First-principles data

Ca-doped polar orthorhombic ZrO₂ (Pca2₁) with Ca on 6.25% of cation sites and charge-compensating vacancies on 3.12% of O sites, (111) film at 0% biaxial strain, one quasi-random Zr30Ca2O62 cell, uniform polarization reversal with oxygen crossing the cation planes, through Pbcm / r²SCAN+rVV10 (remark: not checked against measurements; the polar phase is strongly distorted) / switching barrier 153.1 meV per formula unit / energy of the reversed state relative to the start, with the dopants left in place 9.6 meV per formula unit / spontaneous polarization (half the charge switched along c) 76.8 μC/cm² / spontaneous polarization (normal to the film) 44.5 μC/cm²
wz-AlN:B,Y with 4.17% B and 4.17% Y as percentages of all cation sites, stress-free, one quasi-random Al44B2Y2N48 cell, uniform polarization reversal through the layered hexagonal structure / HSE06 on r²SCAN+rVV10 geometries (remark: not checked against measurements) / switching barrier 259.7 meV per formula unit
wz-GaN:Zn,Ti with 8.33% Zn and 8.33% Ti as percentages of all cation sites, (0001) film at -2% biaxial strain, one quasi-random Ga40Zn4Ti4N48 cell, uniform polarization reversal through the layered hexagonal structure / r²SCAN+rVV10 (remark: not checked against measurements) / switching barrier 579.0 meV per formula unit / energy of the reversed state relative to the start, with the dopants left in place 2.3 meV per formula unit / spontaneous polarization (half the charge switched along c) 140.4 μC/cm²
wz-ZnO:Na,Sc with 8.33% Na and 8.33% Sc as percentages of all cation sites, stress-free, one quasi-random Zn40Na4Sc4O48 cell, uniform polarization reversal through the layered hexagonal structure / r2SCAN meta-GGA (remark: not checked against measurements) / switching barrier 59.8 meV per formula unit / energy of the reversed state relative to the start, with the dopants left in place 9.9 meV per formula unit / spontaneous polarization (half the charge switched along c) 75.9 μC/cm²
Mg,Mo-codoped polar orthorhombic HfO₂ (Pca2₁) with 6.25% Mg and 6.25% Mo on the cation sites, stress-free, one quasi-random Hf28Mg2Mo2O64 cell, uniform polarization reversal through the tetragonal structure / DFT (PBEsol) (remark: not checked against measurements; the tetragonal structure is distorted) / switching barrier 50.6 meV per formula unit / energy of the reversed state relative to the start, with the dopants left in place -2.0 meV per formula unit / spontaneous polarization (half the charge switched along c) 54.1 μC/cm²
In-doped polar orthorhombic HfO₂ (Pca2₁) with In on 6.25% of cation sites and charge-compensating vacancies on 1.56% of O sites, (001) film at +2% biaxial strain, one quasi-random Hf30In2O63 cell, uniform polarization reversal through the tetragonal structure / r2SCAN meta-GGA (remark: not checked against measurements; the tetragonal structure is no minimum here, so the path may pass by others) / switching barrier 49.1 meV per formula unit / energy of the reversed state relative to the start, with the dopants left in place 0.5 meV per formula unit / spontaneous polarization (half the charge switched along c) 40.8 μC/cm²
Sr-doped polar orthorhombic Hf₀.₂₅Zr₀.₇₅O₂ (Pca2₁) with Sr on 3.12% of cation sites and charge-compensating vacancies on 1.56% of O sites, stress-free, one quasi-random Zr24Hf7SrO63 cell, lowest unconstrained path found for polarization reversal in 32 formula units / r2SCAN meta-GGA (remark: not checked against measurements) / switching barrier 33.0 meV per formula unit
wurtzite AlN with Mg on 16.7% of the cation sites and Hf on 16.7% of the cation sites, (0001) film at +3% biaxial strain, one quasi-random Al32Mg8Hf8N48 cell, lowest unconstrained path found for polarization reversal in 48 formula units / r2SCAN meta-GGA (remark: not checked against measurements) / switching barrier 46.6 meV per formula unit
wurtzite Zn0.67Mg0.33O with La on 4.17% of the cation sites and compensating vacancies on 2.08% of the cation sites, stress-free, one quasi-random Zn29Mg16La2O48 cell, lowest unconstrained path found for polarization reversal in 48 formula units / HSE06 on r²SCAN+rVV10 geometries (remark: not checked against measurements) / switching barrier 51.8 meV per formula unit
Zn-doped polar orthorhombic ZrO₂ (Pca2₁) with Zn on 3.12% of cation sites and charge-compensating vacancies on 1.56% of O sites, (001) film at -2% biaxial strain, one quasi-random Zr31ZnO63 cell, uniform polarization reversal with oxygen crossing the cation planes, through Pbcm / DFT (PBEsol) (remark: not checked against measurements) / switching barrier 110.3 meV per formula unit / energy of the reversed state relative to the start, with the dopants left in place 0.0 meV per formula unit / spontaneous polarization (half the charge switched along c) 63.9 μC/cm²
vacancy-compensated HfO₂:Sr (space group Pca21, 6.25 at.% Sr on a cation basis, 3.12% of O sites empty, dopants filling neighboring cation planes ⊥ c in turn), stress-free, Hf30Sr2O62 cell, uniform polarization reversal with oxygen crossing the cation planes, through Pbcm / r²SCAN+rVV10 (remark: not checked against measurements) / switching barrier 156.7 meV per formula unit / energy of the reversed state relative to the start, with the dopants left in place -0.1 meV per formula unit / spontaneous polarization (half the charge switched along c) 59.8 μC/cm²
Sc,V-codoped polar orthorhombic ZrO₂ (Pca2₁) with 9.38% Sc and 9.38% V on the cation sites, stress-free, one quasi-random Zr26Sc3V3O64 cell, lowest unconstrained path found for polarization reversal in 32 formula units / r²SCAN+rVV10 (remark: not checked against measurements) / switching barrier 7.0 meV per formula unit
Zn-doped polar orthorhombic Hf₀.₅Zr₀.₅O₂ (Pca2₁) with Zn on 3.12% of cation sites and charge-compensating vacancies on 1.56% of O sites, (001) film at +2% biaxial strain, one quasi-random Zr16Hf15ZnO63 cell, uniform polarization reversal with the polar and spacer layers swapping roles / r²SCAN+rVV10 (remark: not checked against measurements; the path passes a structure below both polar states) / switching barrier 17.6 meV per formula unit
HfO₂ in the polar orthorhombic phase (space group Pca2_1, No. 29) with uncompensated V_O on 3.12% of O sites, (001) film at +2% biaxial strain, Hf32O62 cell, lowest unconstrained path found for polarization reversal in 32 formula units / DFT (PBEsol) (remark: not checked against measurements; the path passes a structure below both polar states; the saddle is unconfirmed; its saddle is one of uniform reversal; a path that begins at a vacancy wasn't tried) / switching barrier 30.3 meV per formula unit
Ba-doped polar orthorhombic Hf₀.₅Zr₀.₅O₂ (Pca2₁) with Ba on 3.12% of cation sites and charge-compensating vacancies on 1.56% of O sites, (111) film at -3% biaxial strain, one quasi-random Zr16Hf15BaO63 cell, uniform polarization reversal with oxygen crossing the cation planes, through Pbcm / r²SCAN+rVV10 (remark: not checked against measurements) / switching barrier 110.4 meV per formula unit / energy of the reversed state relative to the start, with the dopants left in place -8.8 meV per formula unit / spontaneous polarization (half the charge switched along c) 60.4 μC/cm² / spontaneous polarization (normal to the film) 36.4 μC/cm²
Y,H-codoped polar orthorhombic Hf₀.₅Zr₀.₅O₂ (Pca2₁) with Y on 3.12% of cation sites and H on 1.56% of anion sites, stress-free, one quasi-random Zr16Hf15YO63H cell, lowest unconstrained path found for polarization reversal in 32 formula units / HSE06 on r²SCAN+rVV10 geometries (remark: not checked against measurements; its saddle is one of uniform reversal) / switching barrier 53.4 meV per formula unit